Simulation summary

- Si DB backed by three N atoms near the interface of Si3N4 with the polar faces of GaN, 1.0 Å into the amorphous Si3N4 from interface 2, the N face, (000-1), of GaN against Si3N4, total charge 0, reaction: Si-H + H′2 → Si-H′ + HH′: HISS (remark: one path at one site in one model; not checked against measurements) E(initial) w.r.t. isolated passivated site (q = 0) + gas-phase H2 0.81 eV, transition-state energy relative to the isolated neutral passivated site and gas-phase H2 2.84 eV, ΔE of the final state (reference: passivated site alone at q = 0 and free H2) 0.14 eV
- aqueous-phase HF attack on a GeH(GeH3)2–H cluster representing germanium with cleavage of the Ge–H bond, no further explicit waters, etchant at 1 mol/L, direct path with no adduct: ωB97M-V/C-PCM//B3LYP-D4 (remark: this method missed its lab check; ωB97M-V's barriers for Ge and SiGe are far above those from measured etch rates) Gibbs energy of activation at 25 °C taken as the largest increase from the reactants or any preceding minimum 183.3 kJ mol⁻¹, log10 of the per-bond transition state theory rate in s⁻¹ at 25 °C in 1 M etchant -19.3
- InGaZnO4 quenched into the amorphous state at 270 K ps⁻¹, Zn atom (bonded to 4 O; 3.61 Å from the defect) at interstitial H (charge -1; as H on metal; nearest metals Zn at 1.7 Å, In at 1.9 Å, Ga at 2.9 Å, In at 3.1 Å and Ga at 3.5 Å): r2SCAN meta-GGA (remark: such values missed their lab check; a learned potential made the glass; usually not the lowest form at this charge; includes a lasting rearrangement of the glass) C_Q (e²qQ/h) of ⁶⁷Zn 42.6 MHz, η (EFG) 0.57
- SiH3N(CH3)2* → SiH2N(CH3)2* + H* on the Si-terminated tetragonal MoSi2(112) surface: r2SCAN+rVV10//rev-vdW-DF2 (remark: not checked against measurements) ΔEr (each adsorbed species calculated separately) -1.13 eV